{"formula": "rhombohedral Rb₃WO₃F₃", "sg": "R3, rhombohedral", "case": "sulfur dopant on an oxygen site (S(O)), 1 out of 9", "xc": "hybrid DFT (HSE06)", "ΔE_sub [eV]": 2.41}
{"formula": "1T-titanium disulphide", "case": "silicon dopant on a sulfur site (Si(S)), 1 out of 18", "xc": "rVV10", "ΔE_sub [eV]": 3.31}
{"formula": "Ta2Si", "sg": "I4/mcm", "case": "Ti substituting for Si, 1 in 8", "xc": "PET-OMAD-S (machine-learned potential)", "ΔE_sub [eV]": 2.73}
{"formula": "rhombohedral β-CuCNS", "case": "tungsten dopant on a copper site (W(Cu)), 1 out of 8", "xc": "r2SCAN+rVV10", "ΔE_sub [eV]": 4.35}
{"formula": "hexagonal lanthanum zinc silicide (LaZnSi)", "sg": "P6̄m2, hexagonal", "case": "silver dopant on a zinc site (Ag(Zn)), 1 out of 8", "xc": "DFT (r2SCAN)", "ΔE_sub [eV]": 0.49}
{"formula": "tetragonal ordered RhIn₀.₂Al₀.₈", "sg": "P4/mmm, tetragonal", "case": "zinc dopant on an aluminum site (Zn(Al)) (site 1 of 2), 1 out of 16", "xc": "hybrid DFT (HSE06)", "ΔE_sub [eV]": 1.20}
{"formula": "hexagonal zirconium germanide (Zr₅Ge₄)", "sg": "P6₃/mcm, hexagonal", "case": "molybdenum dopant on a zirconium site (Mo(Zr)) (8-fold site), 1 out of 20", "xc": "hybrid DFT (HSE06)", "remark": "doubtful", "ΔE_sub [eV]": 0.96}
{"formula": "orthorhombic Cd₂GeAs₄", "sg": "Pnma, orthorhombic", "case": "lithium dopant on a cadmium site (Li(Cd)), 1 out of 8", "xc": "DFT (r2SCAN)", "ΔE_sub [eV]": -0.48}
{"formula": "tetragonal ordered Sn₀.₈₇₅Ge₀.₁₂₅O", "sg": "P4mm, tetragonal", "case": "lead dopant on a tin site (Pb(Sn)) (site 3 of 5), 1 out of 14", "xc": "revTPSS", "remark": "doubtful: it includes the strain energy of another functional's geometry", "ΔE_sub [eV]": 0.45}
{"formula": "tetragonal Ta-Pt compound Ta₄Pt", "sg": "I4/m, tetragonal", "case": "nickel dopant on a platinum site (Ni(Pt)), 1 out of 5", "xc": "DFT (r2SCAN)", "ΔE_sub [eV]": 1.64}
{"formula": "monoclinic indium gallium aluminum arsenide (In₄GaAl₂As₇)", "sg": "Cm, monoclinic", "case": "antimony dopant on an arsenic site (Sb(As)) (site 3 of 7), 1 out of 21", "xc": "DFT (PBEsol)", "ΔE_sub [eV]": 0.49}
{"formula": "CsCl-type TiCo", "case": "platinum dopant on a titanium site (Pt(Ti)), 1 out of 16", "xc": "DFT (LDA)", "remark": "doubtful: it includes the strain energy of another functional's geometry", "ΔE_sub [eV]": -0.98}